r2SCAN with a full core hole gives an O atom (of a hydroxyl; neighbours Ga at 1.87 Å (which has 4 O), Zn at 2.09 Å (4 O), Zn at 2.09 Å (4 O); H at 1.000 Å; 1.0 Å from the defect) at interstitial H (charge +1; as a hydroxyl; nearest metals Ga at 2.5 Å, Zn at 2.5 Å, Zn at 2.5 Å, Zn at 2.6 Å and Ga at 3.0 Å) in InGaZnO4 in the amorphous phase (remark: such values missed their lab check; a learned potential made the glass) an O K-edge XAS onset shift vs. the same atom in the defect-free structure of 2.31 eV and a change in oxygen K-edge X-ray absorption centroid energy from that of the same atom without the defect of 1.08 eV.